r2SCAN gives Ba2HfO4 (space group #139) (remark: doubtful: two programs disagree under PBEsol) a lattice constant a of 4.153 Å.

r²SCAN+rVV10 gives In2CdF4 (space group #139) a lattice constant a of 3.839 Å, a lattice constant c of 15.36 Å, a density of 6.134 g/cm³, a mean distance to the nearest neighbour of 2.356 Å, a shortest distance from In to its first shell of neighbours of 2.388 Å and a longest distance from In to its first shell of neighbours of 2.388 Å.

r2SCAN predicts that V4MoAl (space group P4/mmm) has a lattice constant a of 3.076 Å, a lattice constant c of 8.812 Å, a density of 6.506 g/cm³, a mean distance to the nearest neighbour of 2.588 Å, a shortest distance from Al to its first shell of neighbours of 2.666 Å and a longest distance from Al to its first shell of neighbours of 3.076 Å.

r2SCAN gives MgScCu2 (space group P4/mmm) a lattice constant a of 3.185 Å, a lattice constant c of 6.403 Å, a density of 5.020 g/cm³ and a mean distance to the nearest neighbour of 2.761 Å.